Calculated properties

According to DFT (r2SCAN), Ca2In2O5 (Ima2) has a formation energy of -2.38 eV per atom.